Calculated properties

- third intermediate in the aqueous cleavage of the Si-O bond of Si(OH)F2-OSiH3 (a cluster model of SiO2) by HF2⁻, 6 further explicit waters, etchant at 1 mol/L, associative path; at this point: adduct: ωB97M-V/SMD//B3LYP-D4 WBI of the Si–O bond to the leaving group 0.38, IAO partial charge of the central Si 1.96 e, net atomic charge of the leaving O from IAO population analysis -0.85 e
- second transition state in the aqueous cleavage of the Si-O bond of Si(OH)2-O in the ring Si(OH)2O(SiH2O)4 (a cluster model of SiO2) by HF with H3O⁺, 3 further explicit waters, etchant at 1 mol/L, its parts already together, associative path; at this point: H transfer: ωB97M-V/SMD//B3LYP-D4 WBI of the Si–O bond to the leaving group 0.50, IAO partial charge of the central Si 1.92 e, net atomic charge of the leaving O from IAO population analysis -0.97 e
- the fourth transition state in the aqueous cleavage of the Si-O bond of SiF3-OPO(OH)2 (a cluster model of phosphosilicate glass) by F⁻, 3 further explicit waters, etchant at 1 mol/L, associative path; at this point: Si-O breaks and 2 H transfers: ωB97M-V/SMD//B3LYP-D4 WBI of the Si–O bond to the leaving group 0.19, IAO partial charge of the central Si 2.00 e, net atomic charge of the leaving O from IAO population analysis -0.90 e
- the second transition state in the aqueous cleavage of the Si-O bond of Si(OH)3-OGa(OH)2(H2O) (a cluster model of a silicate of Ga) by HF with H3O⁺, 3 further explicit waters, etchant at 1 mol/L, its parts already together, associative path; at this point: 2 H transfers: ωB97M-V/SMD//B3LYP-D4 WBI of the Si–O bond to the leaving group 0.74, IAO partial charge of the central Si 1.89 e, net atomic charge of the leaving O from IAO population analysis -1.02 e
- second transition state in the aqueous cleavage of the Si-O bond of Si(OSi(OH)3)2(OH)-OSi(OH)3 (a cluster model of SiO2) by HF with H3O⁺, 3 further explicit waters, etchant at 1 mol/L, its parts already together, associative path; at this point: Si-O breaks and H transfer: ωB97M-V/SMD//B3LYP-D4 WBI of the Si–O bond to the leaving group 0.43, IAO partial charge of the central Si 1.92 e, net atomic charge of the leaving O from IAO population analysis -0.95 e
- first transition state in the aqueous cleavage of the Si-O bond of Si(OH)2-O in the ring Si(OH)2O(SiH2O) (a cluster model of strained SiO2) by HF with H3O⁺, 3 further explicit waters, etchant at 1 mol/L, its parts already together, associative path; at this point: Si-F forms and 2 H transfers: ωB97M-V/SMD//B3LYP-D4 WBI of the Si–O bond to the leaving group 0.64, IAO partial charge of the central Si 1.92 e, net atomic charge of the leaving O from IAO population analysis -1.05 e, Wiberg bond order (WBO) of the forming silicon–fluorine bond 0.14
- intermediate in the aqueous cleavage of the Si-O bond of Si(OSiH3)2(CH3)-OSiH3 (a cluster model of a low-k organosilicate) by water (helped by H2SO4), 3 further explicit waters, etchant at 1 mol/L, its parts already together, associative path; at this point: adduct: ωB97M-V/SMD//B3LYP-D4 WBI of the Si–O bond to the leaving group 0.32, IAO partial charge of the central Si 1.77 e, net atomic charge of the leaving O from IAO population analysis -0.84 e
- first transition state in the aqueous cleavage of the Si-O bond of SiH2(OSiH3)-OSiH3 (a cluster model of hydrogen silsesquioxane) by HF2⁻, 3 further explicit waters, etchant at 1 mol/L, associative path; at this point: Si-F forms: ωB97M-V/SMD//B3LYP-D4 WBI of the Si–O bond to the leaving group 0.71, IAO partial charge of the central Si 1.34 e, net atomic charge of the leaving O from IAO population analysis -1.01 e, Wiberg bond order (WBO) of the forming silicon–fluorine bond 0.20
- first transition state in the aqueous cleavage of the Si-O bond of Si(NH2)(OH)2-OSiH3 (a cluster model of silicon oxynitride) by F⁻, 3 further explicit waters, etchant at 1 mol/L, associative path; at this point: Si-F forms: ωB97M-V/SMD//B3LYP-D4 WBI of the Si–O bond to the leaving group 0.65, IAO partial charge of the central Si 1.87 e, net atomic charge of the leaving O from IAO population analysis -1.03 e, Wiberg bond order (WBO) of the forming silicon–fluorine bond 0.18
- third transition state in the aqueous cleavage of the Si-O bond of Si(OH)3-OSi(OH)F2 (a cluster model of SiO2) by acid hydrolysis with H3O⁺, 3 further explicit waters, etchant at 1 mol/L, associative path; at this point: Si-O breaks and H transfer: ωB97M-V/SMD//B3LYP-D4 WBI of the Si–O bond to the leaving group 0.24, IAO partial charge of the central Si 1.92 e, net atomic charge of the leaving O from IAO population analysis -0.88 e
- first transition state in the aqueous cleavage of the Si-O bond of Si(OH)3-OAl(OH)3⁻ (a cluster model of a silicate of Al) by OH⁻, 3 further explicit waters, etchant at 1 mol/L, associative path; at this point: Si-O forms: ωB97M-V/SMD//B3LYP-D4 (remark: continuum solvation is poor at so high a charge) WBI of the Si–O bond to the leaving group 0.79, IAO partial charge of the central Si 1.88 e, net atomic charge of the leaving O from IAO population analysis -1.07 e, Wiberg bond order (WBO) of the forming silicon–oxygen bond 0.23
- first transition state (TS1) along the pathway by which HF breaks the Si–O bond of Si(OH)<sub>3</sub>-OSiH<sub>3</sub> (a cluster representing SiO<sub>2</sub>) in water, no further explicit waters, etchant at 1 mol/L, associative path; at this point: Si-F forms and H transfer: ωB97M-V/SMD//B3LYP-D4 WBI of the Si–O bond to the leaving group 0.71, IAO partial charge of the central Si 1.96 e, net atomic charge of the leaving O from IAO population analysis -1.03 e, Wiberg bond order (WBO) of the forming silicon–fluorine bond 0.20
- third transition state in the aqueous cleavage of the Si-O bond of SiF3-OSi(OH)3 (a cluster model of SiO2) by water (helped by HF), 3 further explicit waters, etchant at 1 mol/L, associative path; at this point: H transfer: ωB97M-V/SMD//B3LYP-D4 WBI of the Si–O bond to the leaving group 0.44, IAO partial charge of the central Si 2.03 e, net atomic charge of the leaving O from IAO population analysis -0.90 e
- the third transition state in the aqueous cleavage of the Si-O bond of SiH(OH)2-OSiH3 (a cluster model of hydrogen silsesquioxane) by H3PO4, 3 further explicit waters, etchant at 1 mol/L, associative path; at this point: Si-O breaks: ωB97M-V/SMD//B3LYP-D4 WBI of the Si–O bond to the leaving group 0.18, IAO partial charge of the central Si 1.65 e, net atomic charge of the leaving O from IAO population analysis -0.88 e
- second transition state in the aqueous cleavage of the Si-O bond of Si(OH)3-OSn(OH)3 (a cluster model of a silicate of Sn) by HF with H3O⁺, 3 further explicit waters, etchant at 1 mol/L, its parts already together, associative path; at this point: 2 H transfers: ωB97M-V/SMD//B3LYP-D4 WBI of the Si–O bond to the leaving group 0.57, IAO partial charge of the central Si 1.90 e, net atomic charge of the leaving O from IAO population analysis -1.01 e
- the second transition state in the aqueous cleavage of the Si-O bond of Si(OSiH3)2(CH3)-OSiH3 (a cluster model of a low-k organosilicate) by NH2O⁻, 3 further explicit waters, etchant at 1 mol/L, associative path; at this point: Si-O breaks: ωB97M-V/SMD//B3LYP-D4 WBI of the Si–O bond to the leaving group 0.18, IAO partial charge of the central Si 1.77 e, net atomic charge of the leaving O from IAO population analysis -1.03 e